Simulation summary

Formula, Space group, Case, Method, Remark, Isotropic ¹¹B hyperfine coupling a [MHz], Axial ¹¹B hyperfine coupling b (A∥ = a + 2b) [MHz]
h-BN, "P6_3/mmc, no. 194", "pair made of Be replacing B and a vacancy on the B sublattice (Be_B–V_B), at the measured lattice, charge -1, spin 1/2, about C1 symmetry, nucleus: B with 3 N at 1.39 to 1.44 Å, 1.41 Å from the atom with the most spin", r2SCAN on HSE06 geometries, in a test radical the isotropic part was over 25% off the all-electron value, -17.9, 5.57